DFT results

wurtzite GaN (P63mc), P on N's site next to interstitial F, charge -1, Cs symmetry; RPBE at r2SCAN's lattice (remark: the structure may be metastable in r2SCAN); mean distance from F to 2 Ga neighbours (for the defect's F): 1.979 Å